{"compound": "an antiparallel bilayer of HfS2 sliding from AbC AcB to AbC BaC stacking", "system": "under a vertical pressure of 1 GPa, sites lettered from the bottom, anions in capitals", "method": "LDA", "remark": "the same calculation in r2SCAN+rVV10 missed its lab check", "width of a shear domain wall (Frenkel-Kontorova model) [nm]": 4.05}
{"compound": "polar orthorhombic (Pca21) ZrO2 with La on 6.25% of the cation sites, Ti on 3.12% of the cation sites and compensating vacancies on 1.56% of the O sites", "system": "stress-free, one quasi-random Zr29La2TiO63 cell, uniform polarization reversal through the tetragonal structure", "method": "r²SCAN+rVV10", "volume per cation site (at the transition state) [Å³]": 34.55, "calculated band gap (at the transition state) [eV]": 3.56}
{"compound": "gas-phase DEA reaction InCl3(PH3) + e⁻ → InCl2(PH3)⁻ + Cl", "method": "ωB97M-V//ωB97X-D3(BJ)", "remark": "not checked against measurements", "thermochemical threshold energy at 0 K [eV]": 0.90}
{"compound": "monoclinic HfO2", "space_group": "P21/c", "system": "interstitial Au, charge +2, spin 1/2, about Ci symmetry, nucleus: Au with 4 O at 2.09 to 2.10 Å and 2 Hf at 2.61 Å, part of the defect and with the most spin", "method": "PBEsol on HSE06 geometries", "remark": "transition-metal guests' couplings missed their lab check; this charge is never the stable one; the orbital term is left out, and may be large", "isotropic ¹⁹⁷Au hyperfine coupling a [MHz]": -135, "axial ¹⁹⁷Au hyperfine coupling b (A∥ = a + 2b) [MHz]": -20.6}
{"compound": "rearranged OH-terminated amorphous InGaZnO4 after adsorption of 3.4 HF/nm²", "system": "lateral cell area of 1.16 nm²", "method": "rev-vdW-DF2//r²SCAN+rVV10", "remark": "a rebuilt layer, which a real surface needn't reach; one patch of a glass that a learned potential made", "shift of the vacuum level from the unmodified surface (against the potential deep in the slab) [eV]": 0.56}
{"compound": "added Al atom in a-Ta36Si14N50", "system": "relaxed from the largest voids, site-averaged", "method": "RPBE on r²SCAN geometries", "remark": "the same calculation in r2SCAN missed its lab check; a learned potential made the glass; the glass settled further at some sites; single hops understate the barrier to diffusion", "barrier of the easiest single hop [eV]": 1.34, "solution energy at the easiest hop's saddle (against bulk Al) [eV]": 1.05}
{"compound": "Si", "space_group": "Fd-3m", "system": "interstitial N at the 30° Shockley partial, Burgers vector 1/6⟨112⟩, line along ⟨110⟩, glide plane (111), core structure: glide set, with its core atoms paired along the line, one defect per 15.4 Å of line", "method": "dielectric-dependent r²SCAN hybrid on r²SCAN geometries", "remark": "the same calculation in r2SCAN missed its lab check", "binding energy to the dislocation (positive if they attract, charge 0) [eV]": 1.26}
{"compound": "bare cobalt(0001)", "system": "MoCl5 adsorbed on a full inhibitor layer of acetic acid (bound by AcOH → C2H3O2* + ½ H2; 6.8 per nm²), lateral cell area: 1.47 nm²", "method": "rev-vdW-DF2//r²SCAN+rVV10", "remark": "not checked against measurements; the adsorbed precursor is ionized, so this holds only at about one per cell", "molecular adsorption energy (negative if bound) [eV]": -1.33}
{"compound": "CH3C(O)O adsorbed on Ru(10-15)", "method": "rev-vdW-DF2", "net Bader charge on the adsorbate [e]": -0.56, "work function change on adsorption (one adsorbate per 1.35 nm²) [eV]": -0.37, "highest harmonic wavenumber of the adsorbate [cm-1]": 3075}
{"compound": "bare monoclinic ZrO2(-111)", "system": "etch step PF3(g) → F (on 1 Zr) + PF2 (on 1 O and 2 Zr) (PF3 breaking its P-F bond), 1.33 nm² cell", "method": "r²SCAN+rVV10", "remark": "the saddle covers only a later part of the step", "change in the cell's outward dipole (at the transition state, from the surface before the step) [e Å]": -0.20}
{"compound": "Al (aluminium)", "space_group": "Fm-3m", "system": "N-O interstitial pair, periodic simulation cell of 108 sites", "method": "RPBE on rescaled r²SCAN geometries", "remark": "not checked against measurements; takes r2SCAN's k-mesh correction, which is too large for this functional; the interaction reaches far, so further shells and periodic images may matter; only an order of magnitude, with no vibrational entropy", "log10 of the equilibrium pairing constant (the pairs' concentration over the product of the lone atoms', all per host atom, in dilute solution at 100 °C)": 5.1, "log10 of the equilibrium pairing constant (the pairs' concentration over the product of the lone atoms', all per host atom, in dilute solution at 400 °C)": 3.2}
{"compound": "a-SiO2", "system": "one H2 molecule, static structure, most stable location in one simulation box, center-to-nearest-atom distance in undisturbed glass: 3.03 Å, shortest contact: H···O 2.74 Å", "method": "r²SCAN+rVV10", "remark": "a learned potential made the glass", "Bader charge of the molecule [e]": 0.00, "bond length in the molecule [Å]": 0.746, "largest displacement of an atom of the glass [Å]": 0.02, "strain energy of the glass [eV]": 0.00}
{"compound": "N on O's site in amorphous In-Zn oxide (In:Zn = 1:2)", "system": "at an O site originally bonded to Zn at 1.95 Å, Zn at 2.03 Å, In at 2.12 Å, In at 2.51 Å", "method": "DD-PBE0", "remark": "a learned potential made the glass; not checked against measurements, and a related check on crystals missed; one site in one model; includes a lasting rearrangement of the glass", "transition level below conduction band (+1/-1) [eV]": 0.78, "transition level above valence band (+1/-1) [eV]": 2.13}
{"compound": "gas-phase dissociation Rh(Me-amd)(cod) → Rh(cod) + Me-amd", "system": "Me-amd: N,N'-dimethylacetamidinato, cod: 1,5-cyclooctadiene", "method": "B2GP-PLYP-D3(BJ)//ωB97X-D3(BJ)", "remark": "not checked against measurements", "bond dissociation energy at 0 K [eV]": 4.14}
{"compound": "gas-phase dissociative ionization e⁻ + GeCl2(NEt2) → GeCl2⁺ + NEt2 + 2 e⁻", "method": "r²SCAN-D4//ωB97X-D3(BJ)", "remark": "not checked against measurements", "thermochemical threshold energy at 0 K [eV]": 11.22}
{"compound": "gas-phase DEA reaction SnI2 + e⁻ → SnI⁻ + I", "method": "CCSD(T)//ωB97X-D3(BJ)", "remark": "not checked against measurements", "thermochemical threshold energy at 0 K [eV]": 1.03}